Calculated properties

When a surface Ru atom (bonded to 9 Ru, and to S of the adsorbate; 1.2 Å below the adsorbate-free surface's top heavy atom) beside intact adsorbed EtSH on (2×2)-O_hcp/Ru(0001) at θ_O = 0.25 (coverage = 0.99/nm2) is calculated with r²SCAN ΔSCF on r²SCAN+rVV10 geometries (remark: its lab check passed, but had no case like this), the E$_B$(Ru 3d5/2) (E$_F$ = 0, calibrated to one experimental line) is 279.65 eV, the Ru 3d5/2 binding energy shift relative to the substrate peak is -0.35 eV, the initial-state component of the Ru 3d5/2 binding energy shift with respect to the substrate line is -0.36 eV and the final-state (screening) contribution to the Ru 3d5/2 binding energy shift from the substrate line is 0.01 eV.